DFT results

Mg2Ir2Al (space group Immm), (100)-oriented surface, 3.9-Å-thick slab
functional: r2SCAN meta-GGA
surface energy σ: 1.86 J/m^2

ZrTiSe3Te (space group P3m1), Ga_{Ti}, sublattice concentration 1/4
functional: rVV10
energy of substitution: 2.23 eV

KNa2P, (110)-oriented film, ~8 Å thick, indexed on the ordered crystal's axes, outermost Na replaced by Li
functional: HSE06 hybrid DFT
E_vac − E_CBM: 2.62 eV

Y4Au3Al (space group Pmm2), Cd_{Au} (site 1 of 3), sublattice concentration 1/12
functional: OFR2
remark: doubtful: it includes the strain energy of another functional's geometry
energy of substitution: 1.19 eV